First-principles data

1. Sc5As2Se2 (space group Cmce): r²SCAN nearest-neighbour Sc–As distance 2.70 Å, nearest-neighbour Sc–Se distance 2.71 Å
2. monoclinic Sr6Ga2RuO12 (space group No. 12): r²SCAN largest sphere-integrated spin magnetic moment 1.05 μ_B